Calculated properties

We ran r²SCAN on the (001) surface of CrThS$_{3}$ [Pnma, No. 62] (8.8 Å film) (remark: not the ground state) and found that its electron affinity is 4.23 eV.